Simulation summary

isolated neutral B–W atom pair, collision: head-on, energy: CM frame, electronic state: lowest found
functional: scalar-relativistic r²SCAN
remark: not checked against measurements; lacks spin-orbit coupling, which matters here
closest-approach distance at 1 eV: 1.455 angstrom
closest-approach distance at 3 eV: 1.387 angstrom
closest-approach distance at 10 eV: 1.243 angstrom
closest-approach distance at 30 eV: 1.050 angstrom
closest-approach distance at 100 eV: 0.819 angstrom
closest-approach distance at 300 eV: 0.613 angstrom

isolated neutral S–Ca atom pair, collision: head-on, energy: CM frame, electronic state: lowest found
functional: scalar-relativistic PBE0
remark: not checked against measurements
closest-approach distance at 1 eV: 1.742 angstrom
closest-approach distance at 3 eV: 1.667 angstrom
closest-approach distance at 10 eV: 1.494 angstrom
closest-approach distance at 30 eV: 1.229 angstrom
closest-approach distance at 100 eV: 0.953 angstrom
closest-approach distance at 300 eV: 0.700 angstrom

isolated neutral V–Cd atom pair, collision: head-on, energy: CM frame, electronic state: lowest found
functional: scalar-relativistic PBE0
remark: not checked against measurements
closest-approach distance at 1000 eV: 0.604 angstrom
closest-approach distance at 3000 eV: 0.4197 angstrom

isolated neutral Sr–Cs atom pair, collision: head-on, energy: CM frame, electronic state: lowest found
functional: scalar-relativistic Hartree-Fock
remark: not checked against measurements
closest-approach distance at 1000 eV: 0.708 angstrom
closest-approach distance at 3000 eV: 0.499 angstrom

an isolated pair of neutral H and Mn atoms, lowest electronic state found, head-on collision, by centre-of-mass energy
functional: scalar-relativistic ωB97M-V
remark: not checked against measurements
closest-approach distance at 1 eV: 1.119 angstrom
closest-approach distance at 3 eV: 1.017 angstrom
closest-approach distance at 10 eV: 0.833 angstrom
closest-approach distance at 30 eV: 0.630 angstrom
closest-approach distance at 100 eV: 0.4314 angstrom
closest-approach distance at 300 eV: 0.2827 angstrom

isolated neutral Ga–Hf atom pair, collision: head-on, energy: CM frame, electronic state: lowest found
functional: scalar-relativistic PBE0
remark: not checked against measurements; lacks spin-orbit coupling, which matters here
closest-approach distance at 1 eV: 2.013 angstrom
closest-approach distance at 3 eV: 1.878 angstrom
closest-approach distance at 10 eV: 1.641 angstrom
closest-approach distance at 30 eV: 1.389 angstrom
closest-approach distance at 100 eV: 1.113 angstrom

isolated neutral F–Co atom pair, collision: head-on, energy: CM frame, electronic state: lowest found
functional: scalar-relativistic MP2
remark: not checked against measurements
closest-approach distance at 1 eV: 1.291 angstrom
closest-approach distance at 3 eV: 1.247 angstrom
closest-approach distance at 10 eV: 1.143 angstrom
closest-approach distance at 30 eV: 0.985 angstrom
closest-approach distance at 100 eV: 0.762 angstrom
closest-approach distance at 300 eV: 0.567 angstrom

isolated neutral N–Ti atom pair, collision: head-on, energy: CM frame, electronic state: lowest found
functional: scalar-relativistic PBE0
remark: not checked against measurements
closest-approach distance at 1000 eV: 0.3444 angstrom
closest-approach distance at 3000 eV: 0.2117 angstrom

an isolated pair of neutral Br and Rb atoms, lowest electronic state found, head-on collision, by centre-of-mass energy
functional: scalar-relativistic Hartree-Fock
remark: not checked against measurements
closest-approach distance at 1000 eV: 0.623 angstrom
closest-approach distance at 3000 eV: 0.4389 angstrom

isolated neutral Be–Ru atom pair, collision: head-on, energy: CM frame, electronic state: lowest found
functional: scalar-relativistic MP2
remark: not checked against measurements
closest-approach distance at 1 eV: 1.447 angstrom
closest-approach distance at 3 eV: 1.365 angstrom
closest-approach distance at 10 eV: 1.201 angstrom
closest-approach distance at 30 eV: 0.981 angstrom
closest-approach distance at 100 eV: 0.750 angstrom
closest-approach distance at 300 eV: 0.542 angstrom

isolated neutral Sr–Ta atom pair, collision: head-on, energy: CM frame, electronic state: lowest found
functional: scalar-relativistic Hartree-Fock
remark: not checked against measurements; lacks spin-orbit coupling, which matters here
closest-approach distance at 1 eV: 2.486 angstrom
closest-approach distance at 3 eV: 2.173 angstrom
closest-approach distance at 10 eV: 1.814 angstrom
closest-approach distance at 30 eV: 1.514 angstrom
closest-approach distance at 100 eV: 1.202 angstrom

an isolated pair of neutral Ne and Br atoms, lowest electronic state found, head-on collision, by centre-of-mass energy
functional: scalar-relativistic PBE0
remark: not checked against measurements
closest-approach distance at 1 eV: 2.070 angstrom
closest-approach distance at 3 eV: 1.781 angstrom
closest-approach distance at 10 eV: 1.448 angstrom
closest-approach distance at 30 eV: 1.147 angstrom
closest-approach distance at 100 eV: 0.879 angstrom
closest-approach distance at 300 eV: 0.667 angstrom

isolated neutral Ar–Xe atom pair, collision: head-on, energy: CM frame, electronic state: lowest found
functional: scalar-relativistic Hartree-Fock
remark: the same calculation in r2SCAN missed its lab check on noble gases' repulsion below 80 eV
closest-approach distance at 1 eV: 2.796 angstrom
closest-approach distance at 3 eV: 2.428 angstrom
closest-approach distance at 10 eV: 2.003 angstrom
closest-approach distance at 30 eV: 1.591 angstrom
closest-approach distance at 100 eV: 1.197 angstrom
closest-approach distance at 300 eV: 0.878 angstrom

isolated neutral Al–Mn atom pair, collision: head-on, energy: CM frame, electronic state: lowest found
functional: scalar-relativistic CCSD(T)
remark: not checked against measurements; less sure, as one determinant describes the pair poorly
closest-approach distance at 30 eV: 1.166 angstrom

isolated neutral Al–Pd atom pair, collision: head-on, energy: CM frame, electronic state: lowest found
functional: scalar-relativistic r²SCAN
remark: not checked against measurements
closest-approach distance at 1000 eV: 0.521 angstrom
closest-approach distance at 3000 eV: 0.3512 angstrom

an isolated pair of neutral Be and Ta atoms, lowest electronic state found, head-on collision, by centre-of-mass energy
functional: scalar-relativistic Hartree-Fock
remark: not checked against measurements; lacks spin-orbit coupling, which matters here
closest-approach distance at 1 eV: 1.893 angstrom
closest-approach distance at 3 eV: 1.695 angstrom
closest-approach distance at 10 eV: 1.363 angstrom
closest-approach distance at 30 eV: 1.060 angstrom
closest-approach distance at 100 eV: 0.798 angstrom

isolated neutral I–Ir atom pair, collision: head-on, energy: CM frame, electronic state: lowest found
functional: scalar-relativistic MP2
remark: not checked against measurements; lacks spin-orbit coupling, which matters here
closest-approach distance at 1 eV: 1.945 angstrom
closest-approach distance at 3 eV: 1.871 angstrom
closest-approach distance at 10 eV: 1.719 angstrom
closest-approach distance at 30 eV: 1.524 angstrom
closest-approach distance at 100 eV: 1.270 angstrom

isolated neutral Mo–Pd atom pair, collision: head-on, energy: CM frame, electronic state: lowest found
functional: scalar-relativistic r²SCAN
remark: not checked against measurements
closest-approach distance at 1000 eV: 0.688 angstrom
closest-approach distance at 3000 eV: 0.4877 angstrom

an isolated pair of neutral Al and Cu atoms, lowest electronic state found, head-on collision, by centre-of-mass energy
functional: scalar-relativistic Hartree-Fock
remark: not checked against measurements
closest-approach distance at 1 eV: 1.937 angstrom
closest-approach distance at 3 eV: 1.704 angstrom
closest-approach distance at 10 eV: 1.404 angstrom
closest-approach distance at 30 eV: 1.134 angstrom
closest-approach distance at 100 eV: 0.881 angstrom
closest-approach distance at 300 eV: 0.671 angstrom

isolated neutral F–Xe atom pair, collision: head-on, energy: CM frame, electronic state: lowest found
functional: scalar-relativistic Hartree-Fock
remark: not checked against measurements
closest-approach distance at 3000 eV: 0.3243 angstrom

isolated neutral Br–Rh atom pair, collision: head-on, energy: CM frame, electronic state: lowest found
functional: scalar-relativistic MP2
remark: not checked against measurements
closest-approach distance at 1000 eV: 0.643 angstrom
closest-approach distance at 3000 eV: 0.4621 angstrom

isolated neutral Hg–Tl atom pair, collision: head-on, energy: CM frame, electronic state: lowest found
functional: scalar-relativistic ωB97M-V
remark: not checked against measurements
closest-approach distance at 300 eV: 1.070 angstrom
closest-approach distance at 1000 eV: 0.809 angstrom
closest-approach distance at 3000 eV: 0.605 angstrom

isolated neutral Mo–Ir atom pair, collision: head-on, energy: CM frame, electronic state: lowest found
functional: scalar-relativistic LDA
remark: not checked against measurements; lacks spin-orbit coupling, which matters here
closest-approach distance at 1 eV: 1.637 angstrom
closest-approach distance at 3 eV: 1.601 angstrom
closest-approach distance at 10 eV: 1.510 angstrom
closest-approach distance at 30 eV: 1.368 angstrom
closest-approach distance at 100 eV: 1.161 angstrom

isolated neutral Ca–Fe atom pair, collision: head-on, energy: CM frame, electronic state: lowest found
functional: scalar-relativistic LDA
remark: not checked against measurements
closest-approach distance at 1000 eV: 0.4973 angstrom
closest-approach distance at 3000 eV: 0.3324 angstrom